Computed values

PBEsol+D3(BJ) gives a sheet of Sb2Te3 in R-3m (2 layers) an electron affinity χ of 4.14 eV.
optB88-vdW gives the (101̄0) face of Cd₃SSe₂ in P3̄m1, #164 (3.4 Å slab) an electron affinity χ of 4.66 eV.
LDA gives the (10-10) surface of Al5GaN6 in P31m (9.4 Å film) an electron affinity χ of 3.18 eV.
LDA gives the (112̄0) face of SnSi₂Ge₃ in P3m1, #156 (slab thickness 6.1 Å, H-passivated) an electron affinity χ of 3.36 eV.
r2SCAN predicts that the (001) surface of Mg3Zn2O5 in Immm (22.5 Å film) has an electron affinity χ of 2.55 eV.
PBEsol gives the (112̄0) face of hexagonal La₂O₂S in P3̄m1, #164 (8.0 Å slab) an electron affinity χ of 1.73 eV.
PBE gives the (110) surface of ZnTe in F-43m (13.1 Å film) an electron affinity χ of 3.65 eV. Measurements on ZnTe (F-43m) find an electron affinity of 3.5 eV (approximate value).
HSEsol gives the (001) face of HfGeO₄ in P2/c, #13 (4.9 Å slab) an electron affinity χ of 2.67 eV.
PBEsol gives the (001) face of CaWO₄ in I4₁/a, #88 (11.5 Å slab) an electron affinity χ of 3.62 eV.
HSEsol gives a 2D slab of In₂Sb₆Se₆TeS₅ (remark: doubtful) an electron affinity χ of 4.41 eV.
HSE06@PBE gives the (101̄1) face of Li₂ZrN₂ in P3̄m1, #164 (7.5 Å slab) an electron affinity χ of 1.93 eV.
PBE gives a (11-20) film of Ga2PSb (about 8 Å thick ({110} on the underlying cubic axes)) an electron affinity χ of 3.98 eV.
LDA gives a (110) film of InSb (about 11 Å thick, with As for the outermost Sb) an electron affinity χ of 4.39 eV.
HSE06@PBE predicts that the (110) face of zincblende InP in F4̄3m, #216 (8.4 Å slab) has an electron affinity χ of 3.80 eV. Measurements on it find an electron affinity of 4.38 eV (single crystal, (110) face, photoelectric threshold minus gap).
PBE+D3 gives the (10-10) surface of wurtzite AlP in P63mc (10.0 Å film) an electron affinity χ of 3.84 eV.
r2SCAN predicts that the (112̄0) face of AgAlS₂ in P3m1, #156 (12.2 Å slab) has an electron affinity χ of 4.05 eV.